1. Ti5Si3 in P63/mcm, interstitial Ni: r²SCAN (remark: a lower electronic state may exist) magnetic moment of Ni 0.0 μB, relaxation volume 10.7 Å³, shortest Ni-Ti distance 2.17 Å
2. Cu in Fm-3m, No. 225, Ni_Cu-O_i pair, 108-site cell, d_pair = 1.87 Å, 4 host neighbors in common, CN(O–Cu) = 5: r²SCAN magnetic moment of Ni 0.36 μB, magnetic moment of O 0.03 μB
3. TiN in Fm-3m, Ni on Ti's site at the top of the slip by 1/2[1-10] on (110): r²SCAN magnetic moment of Ni (on the site nearest the fault plane) 0.89 μB, magnetic moment of Ni (far from the fault) 1.46 μB
4. MoSi2 in I4/mmm, No. 139, diffusion of interstitial Ni: r²SCAN magnetic moment of Ni (at the transition state) 0.0 μB, relaxation volume (at the transition state) 19.2 Å³, shortest Ni-Si distance (at the transition state) 1.95 Å, shortest Ni-Mo distance (at the transition state) 2.18 Å
5. Rh in Fm-3m, No. 225, Ni impurity on the (111) surface, surface: vicinal (332) (unreconstructed), step: B (close-packed, triangular microfacet), terrace width: 12.3 Å, line density: 1 Ni/8.0 Å of step, site: substitutional Ni_Rh in the step edge: RPBE on rescaled PBEsol geometries magnetic moment of Ni 0.4 μB
6. RuAl in Pm-3m, No. 221, nickel replacing aluminum at the fault corresponding to the peak of the [001](110) GSFE curve: r²SCAN (remark: this method probably overstates the magnetism) magnetic moment of Ni (on the site nearest the fault plane) 0.91 μB, magnetic moment of Ni (far from the fault) 0.02 μB